DFT results

Crystal  Symmetry  Case  Method  Calculated direct band gap [eV]
Ga6AlAs6Sb  Cm  +0.8% biaxial strain in the (001) plane  GGA-PBE  0.372